We ran DFT-PBE on Cl8HfZr (P2) (remark: doubtful) and found that its hole conductivity effective mass (directional harmonic mean) is 2.151 m0.